Simulation summary

Task: estimate the r²SCAN+rVV10 result for an unsupported 6-cation-layer HfO2 (101) slab cleaved from the tetragonal P42/nmc phase (indexed on a 3.6 × 3.6 × 5.2 Å cell, bare, doped with 1 Nb for Hf and 1 N for O per 45 Å² cell, dopants in the outermost cation layer) (remark: not checked against measurements; the doped film is only metastable).
Answer: solution energy (taking up monoclinic NbON and giving off monoclinic HfO2) 0.268 eV per Nb and change in E_vac(dopant side) − E_vac(far side) due to doping -0.09 eV